Simulation summary

Q: What does r²SCAN give for the (111) bcc In surface (8.8 Å film)?
A: The workfunction is 3.98 eV.
Experiment gives In (I4/mmm) a work function of 4.2 eV (clean surface in vacuum).

Q: What does r²SCAN give for Ni at the Ru position (site 2 of 2) in NbRu3 (P4/mmm, tetragonal) (under -1.6% of biaxial strain in the (001) plane, 1 in 24)?
A: The density of states N(E) averaged over approximately EF ± 0.4 eV is 0.998 states/eV per atom.